First-principles data

Formula & Space group & Case & Method & Result \\
\hline
NbScO4 & P-4m2 & fixed AlNbO4 cell & DFT-LDA & average nearest-neighbor distance ⟨d_NN⟩ 1.973 Å; average nearest-neighbor distance at the 4-coordinate Sc site 2.006 Å \\
PbSrPBr & - & two-dimensional crystal, fixed SrPbPI cell & GGA-PBEsol & average nearest-neighbor distance ⟨d_NN⟩ 2.898 Å; vertical height h between the lowest and highest atoms 4.945 Å; average nearest-neighbor distance at the 3-coordinate Br site 2.986 Å \\
MnTaB2 & Amm2 & fixed VMnB2 cell & GGA-PBEsol & average nearest-neighbor distance ⟨d_NN⟩ 1.942 Å; average nearest-neighbor distance at the 7-coordinate Ta site 2.222 Å \\
Ca2O & R-3m & fixed Ca2N cell & PBE+D3(BJ) & average nearest-neighbor distance ⟨d_NN⟩ 2.498 Å; average nearest-neighbor distance at the 6-coordinate O site 2.498 Å \\